First-principles data

Crystal & Symmetry & Case & Functional & Remark & Result \\
\hline
RuAgCu2 & P2/m & +2.4% biaxial strain in the (001) plane & OFR2 & - & electronic DOS in a window of about ±0.2 eV centered on the Fermi energy 0.513 states/eV per atom; average Fermi velocity 4.556 10⁵ m/s; ΔE vs. the undeformed cell 16.93 meV atom⁻¹; avg. in-plane stress (+ = tension) 7.929 GPa \\
V$_{3}$Ta$_{5}$ & P4/mmm & biaxial ε$_{∥}$ = +2%, (001) plane & r²SCAN & - & electronic DOS in a window of about ±0.2 eV centered on the Fermi energy 1.593 states/eV per atom; avg. in-plane stress (+ = tension) 4.352 GPa \\
CaMg$_{2}$Ir & Cmcm & - & DFT-LDA & - & electronic DOS in a window of about ±0.2 eV centered on the Fermi energy 0.411 states/eV per atom \\
HfAu$_{4}$Zn & F$\bar{4}$3m & - & OFR2 & - & electronic DOS in a window of about ±0.2 eV centered on the Fermi energy 0.401 states/eV per atom \\
Nb$_{4}$Ta$_{3}$Mo$_{2}$ & P$\bar{3}$m1 & under an applied pressure of 2 GPa & GGA-PBEsol & doubtful & electronic DOS in a window of about ±0.2 eV centered on the Fermi energy 0.968 states/eV per atom \\
TiRh$_{4}$Zn$_{2}$Ge & P4/mmm & biaxial ε$_{∥}$ = +1%, (001) plane & HSE & - & electronic DOS in a window of about ±0.2 eV centered on the Fermi energy 0.225 states/eV per atom; ΔE vs. the undeformed cell 2.582 meV atom⁻¹; avg. in-plane stress (+ = tension) 2.893 GPa \\
Hf$_{8}$W & I4/mmm & - & GGA-PBEsol & - & electronic DOS in a window of about ±0.2 eV centered on the Fermi energy 1.526 states/eV per atom \\
V$_{4}$HfSiN$_{2}$ & P$\bar{6}$m2 & - & GGA-PBEsol & - & electronic DOS in a window of about ±0.2 eV centered on the Fermi energy 0.868 states/eV per atom \\
V$_{7}$Rh & I4/mmm & - & r²SCAN & - & electronic DOS in a window of about ±0.2 eV centered on the Fermi energy 0.863 states/eV per atom \\
Sr2HfSnSe6 & P4mm & - & r²SCAN & - & electronic DOS in a window of about ±0.2 eV centered on the Fermi energy 0.383 states/eV per atom \\
InScBi & P4/nmm & in the MgScBi lattice & GGA-PBEsol & - & electronic DOS in a window of about ±0.2 eV centered on the Fermi energy 0.871 states/eV per atom \\
Ba$_{3}$Au$_{4}$In$_{2}$ & C2/m & - & r²SCAN & - & electronic DOS in a window of about ±0.2 eV centered on the Fermi energy 0.609 states/eV per atom \\
Mn$_{2}$AgSnSe$_{4}$ & I$\bar{4}$2m & - & GGA-PBEsol & - & electronic DOS in a window of about ±0.2 eV centered on the Fermi energy 0.542 states/eV per atom; largest local magnetic moment (spin contribution) 3.890 Bohr magnetons \\
Sc2FeIn & P4/mmm & - & AM05 & - & electronic DOS in a window of about ±0.2 eV centered on the Fermi energy 0.408 states/eV per atom; average Fermi velocity 4.325 10⁵ m/s \\
Y$_{2}$Zn$_{2}$Cd & P4/mbm & in the Y$_{2}$Zn$_{2}$In lattice & r2SCAN+rVV10 & doubtful & electronic DOS in a window of about ±0.2 eV centered on the Fermi energy 0.910 states/eV per atom \\
Ti2CuAl & Pmmm & +3% biaxial strain in the (001) plane & r²SCAN & - & electronic DOS in a window of about ±0.2 eV centered on the Fermi energy 0.750 states/eV per atom; ΔE vs. the undeformed cell 19.05 meV atom⁻¹; avg. in-plane stress (+ = tension) 6.717 GPa \\
VPd$_{3}$ & P6$_{3}$/mmc & biaxial ε$_{∥}$ = +0.75%, (0001) plane & r²SCAN & - & electronic DOS in a window of about ±0.2 eV centered on the Fermi energy 0.743 states/eV per atom; spin polarization ratio near the Fermi energy 57.92 %; largest local magnetic moment (spin contribution) 1.534 Bohr magnetons \\
Ta2B & I4/mcm & - & GGA-PBEsol & - & electronic DOS in a window of about ±0.2 eV centered on the Fermi energy 0.459 states/eV per atom \\
RhCo$_{6}$ & C2/m & - & GGA-PBEsol & - & electronic DOS in a window of about ±0.2 eV centered on the Fermi energy 1.251 states/eV per atom; spin polarization ratio near the Fermi energy -50.19 %; largest local magnetic moment (spin contribution) 1.682 Bohr magnetons \\
TaMn$_{2}$P$_{2}$ & I4/mmm & - & PBEsol+SOC & - & electronic DOS in a window of about ±0.2 eV centered on the Fermi energy 0.929 states/eV per atom \\
Au$_{8}$Ge & I4/mmm & - & r2SCAN+rVV10+SOC & doubtful & electronic DOS in a window of about ±0.2 eV centered on the Fermi energy 0.307 states/eV per atom \\
Bi$_{3}$Te$_{2}$S$_{2}$ & C2/m & - & GGA-PBEsol & - & electronic DOS in a window of about ±0.2 eV centered on the Fermi energy 0.410 states/eV per atom \\
MoNbAs$_{3}$ & C2/m & - & r2SCAN+D3(BJ)-ATM & - & electronic DOS in a window of about ±0.2 eV centered on the Fermi energy 0.428 states/eV per atom \\
Zn3Sb2 & C2/m & - & r2SCAN-L & - & electronic DOS in a window of about ±0.2 eV centered on the Fermi energy 0.032 states/eV per atom \\